DFT results

When AgZnAlS3 in Cm is calculated with r2SCAN+D4 (remark: doubtful: it includes the strain energy of another functional's geometry), the heat of formation is -0.95 eV per atom. When Y3Sb2Te in P-3m1 is calculated with SG4, the electronic density of states near the Fermi level (within about 0.2 eV) is 0.295 states/eV per atom.